First-principles data

With r²SCAN with HSE06 band edges, we obtain for interstitial W in zinc-blende GeSi in F-43m (remark: a lower state may be missing) a ZPL position for electron capture by a center of charge +1 of 0.77 eV, a structural relaxation energy after a defect of charge +1 captures an electron of 0.10 eV, a ⟨ħω⟩ (e⁻ capture, initial q = +1) of 31 meV, a S (Huang–Rhys, lower bound) for e⁻ capture at q = +1 of 3.1, a configuration-coordinate crossing-point barrier for electron capture by the +1 charge state of 1.17 eV and a free-to-bound emission linewidth at 300 K (electron capture in charge state +1) of 0.18 eV.
Calculations on the Y_Ti defect in anatase titania (charge +1, spin 1, about D2d symmetry, nucleus: O with 2 Ti at 2.13 to 2.14 Å and 1 Y at 2.33 Å, with the most spin, mean of 2 alike) with DD-PBE0 on HSE06 geometries (remark: a lower, rearranged state exists) yield a ¹⁷O hyperfine coupling (Axx + Ayy + Azz)/3 of -20.6 MHz, a ¹⁷O anisotropic HFCC A_aniso (A∥ = A_iso + 2A_aniso) of -63.2 MHz, a nuclear quadrupole coupling constant of ¹⁷O of -14.1 MHz and a Voronoi atomic spin population ρ of 0.863 electrons.
Calculations on LuRh3B2 in P6/mmm with LAK (remark: not checked against measurements) yield a product of bulk resistivity and electron mean free path for current along a, with constant mean free path of 31.3 ×10⁻¹⁶ Ω m², a c-axis ρ₀λ figure of merit in the constant-mean-free-path approximation of 5.73 ×10⁻¹⁶ Ω m² and an orientation-averaged ρ₀λ figure of merit in the constant-mean-free-path approximation of 12.6 ×10⁻¹⁶ Ω m².
With PBEsol on r²SCAN+rVV10 geometries, we obtain for (In, Ta) co-doped rutile TiO2 with 1 In and 1 Ta on Ti sites in 8 formula units (minimum-energy configuration among those examined, no residual stress, sp. gr. P1, rutile parent-cell axes (a ≤ b)) (remark: not checked against measurements; functionals give different space groups) an average Born effective charge of Ti along the a axis of 5.96 e, an average Ti Born charge Z* parallel to b of 5.97 e, a site-averaged BEC of Ti along c of 7.08 e, an average Born effective charge of In along the a axis of 3.75 e, an average In Born charge Z* parallel to b of 3.74 e and a site-averaged BEC of In along c of 4.33 e.
Calculations on the reaction O-H* + Hf(MeCp)2Me2 → O-Hf(MeCp)2Me* + CH4 (Hf(MeCp)2Me2 = dimethylbis(methylcyclopentadienyl)hafnium) on OH-terminated amorphous SiO2 (4.1 OH nm⁻²) (lateral cell area: 1.45 nm²) with r²SCAN+rVV10 (remark: one patch of a glass that a learned potential made; the slab has a lower form) yield a dTS(H–C) of the bond formed in the reaction of 1.43 Å, a dTS(Hf–O) of the bond formed in the reaction of 2.92 Å, a dTS(O–H) of the bond cleaved in the reaction of 1.16 Å, a dTS(Hf–C) of the bond cleaved in the reaction of 2.45 Å, a lower limit of the transition-state imaginary frequency of 692 cm-1 and a ZPE correction to ETS (reference: separated reactants) of -0.02 eV.
With transition-state theory on optB88-vdW//r²SCAN+rVV10, we obtain for the reaction [C2H3O2]* + Ru(EtCp)(NC4H4) → EtCp* + [C2H3O2]Ru(NC4H4)* (Ru(EtCp)(NC4H4) = (ethylcyclopentadienyl)(pyrrolyl)ruthenium) at a full inhibitor layer of acetic acid (bound by AcOH → C2H3O2* + ½ H2; 7.6 per nm²) on clean (0001) surface of ruthenium (in-plane cell area 1.57 nm², pressure of the gas 10 Pa) (remark: not checked against measurements; from a constrained structure, not a true saddle; with estimated vibrations) a base-10 logarithm of the unimolecular rate constant from the adsorbed state in s⁻¹ at 250 °C of -63.2.
Calculations on Va_O–La_Hf in monoclinic hafnium dioxide in P2_1/c (charge +1, on the O site with 3 Hf at 2.04 to 2.14 Å, atom: O with 4 Hf at 2.10 to 2.42 Å, 2.1 Å from the defect) with HSE06 ΔSCF on r²SCAN geometries (remark: such values missed their lab check) yield an O 1s binding energy shift with respect to the corresponding site in the pristine bulk of 0.77 eV and an O 1s core-level binding energy shift relative to the average over O sites in the perfect crystal of 1.03 eV.
Calculations on the Mg_i defect in α-arsenic(III) telluride in C2/m with DD-RSH-CAM (remark: a further charge may be stable; a lower state may be missing; this method missed its lab check) yield a most positive stable charge of 2 e.